[HSE06] monoclinic TiNiAl6 [C2]: density of states within about 0.4 eV of the Fermi energy = 0.297 states/eV per atom
[LDA] CoAl6Ge2 [P-62m], P-62m order with 42% unlike pairs (remark: doubtful: it includes the strain energy of another functional's geometry): formation enthalpy = -0.04 eV atom⁻¹